We ran PBEsol+D3 on Cd3HgSe3S in Amm2 (remark: doubtful: it includes the strain energy of another functional's geometry) and found that its enthalpy of mixing ΔH_mix from the Amm2 end members Cd3HgS4 and Cd3HgSe4 is 7.965 meV per atom.
We ran PBEsol+D3 on Cd3HgSe2S2 in Amm2 (remark: doubtful: it includes the strain energy of another functional's geometry) and found that its enthalpy of mixing ΔH_mix from the Amm2 end members Cd3HgS4 and Cd3HgSe4 is 5.256 meV per atom.